compound, symmetry, theory, volume per atom [Å3/atom]
Y3Ni2Au, P4/mmm, HSE06, 20.6